- Ba₃(BO₃)P (P6₃/mmc): r²SCAN+rVV10 lattice thermal conductivity in its best direction at 300 K by the Boltzmann equation in r2SCAN 2.15 W/(m K)